Task: estimate the r2SCAN+rVV10 result for Br3 Eu2 Mg1 P1 (P3̄m1).
Answer: V/N 30 Å³ per atom